First-principles data

Task: estimate the HSE06 result for the (110) surface of LaSc2In3 (P4/mmm) (10.2 Å film).
Answer: work function 3.47 eV

Task: estimate the HSE06 result for the (10-11) surface of Ti4In3 (P63/m) (7.8 Å film).
Answer: work function 3.91 eV

Q: What does HSE06 give for a (110)-oriented MnCu2Ga surface (Fm-3m) (thickness t = 4.1 Å)?
A: The work function is 4.33 eV.

Q: What does BEEF-vdW give for a (11-20)-oriented PtCoGe surface (P3m1) (thickness t = 4.0 Å)?
A: The work function is 4.88 eV.

Task: estimate the MS-B86bl result for a thin film exposing the (10-10) face of Sr6Pt2Pd (film thickness ~13 Å, plane indexed on the ordered lattice).
Answer: work function 2.53 eV

Task: estimate the r²SCAN result for a (11-20)-oriented Ta4CN3 surface (P-6m2) (thickness t = 4.4 Å).
Answer: work function 4.25 eV

Task: estimate the r2SCAN+rVV10 result for the (010) surface of CaPdGe (P21/c) (11.4 Å film).
Answer: work function 3.59 eV

Task: estimate the vdW-DF2 result for the (100) surface of Fe8Pt (I4/mmm) (17.1 Å film).
Answer: work function 4.49 eV

Q: What does HSE06 give for a (101)-oriented ScW surface (P4/nmm) (thickness t = 11.8 Å)?
A: The work function is 3.82 eV.

Task: estimate the HSE06 result for the (11-20) surface of ZrNiCuAl (P-6m2) (4.1 Å film).
Answer: work function 4.20 eV

Task: estimate the HSE06 result for a thin film exposing the (100) face of MgHf2Ni2 (film thickness ~7 Å, plane indexed on the ordered lattice).
Answer: work function 4.01 eV

Q: What does HSE06 give for a (001)-oriented CrPd3Au surface (C2/c) (thickness t = 4.5 Å) (remark: not the ground state)?
A: The work function is 4.96 eV.

Task: estimate the PBEsol result for a (100)-oriented GdCu2Ge2 surface (I4/mmm) (thickness t = 6.0 Å).
Answer: work function 4.17 eV

Q: What does r²SCAN give for a (100)-oriented YAg8 surface (I4/mmm) (thickness t = 8.8 Å)?
A: The work function is 4.30 eV.

Task: estimate the LDA result for the (100) surface of CaMgPd (Pnma) (14.5 Å film).
Answer: work function 4.00 eV

Task: estimate the HISS result for a (010)-oriented Nb3Mo2Ru surface (Cmmm) (thickness t = 13.5 Å).
Answer: work function 4.28 eV

Q: What does r²SCAN give for a (110)-oriented CsCl-type ScCo surface (thickness t = 6.5 Å)?
A: The work function is 3.96 eV.

Q: What does r²SCAN give for a (10-10)-oriented Mg2FeGa3 surface (P6_3/mmc) (thickness t = 9.0 Å) (remark: doubtful)?
A: The work function is 3.83 eV.

Q: What does MS1 give for a (100)-oriented Ru2CuAl3 surface (Pmma) (thickness t = 10.4 Å)?
A: The work function is 4.78 eV.

Q: What does PBEsol give for a (10-10)-oriented surface of silver aluminum selenide (AgAlSe2) (R-3m) (thickness t = 6.4 Å)?
A: The work function is 4.82 eV.

Task: estimate the HSE06 result for a (110)-oriented PtNi5 surface (P4/mmm) (thickness t = 5.5 Å) (remark: doubtful: the run may have ended in a false, metastable or unconverged electronic or spin state).
Answer: work function 4.40 eV

Q: What does HSEsol give for a (100)-oriented Sc2MnRh3 surface (Cmmm) (thickness t = 4.4 Å) (remark: doubtful)?
A: The work function is 4.05 eV.

Task: estimate the HISS result for a (010)-oriented Mg4La2PtAg surface (Amm2) (thickness t = 8.8 Å).
Answer: work function 3.25 eV

Q: What does LDA give for a (010)-oriented VMo2 surface (Cmcm) (thickness t = 19.5 Å)?
A: The work function is 4.78 eV.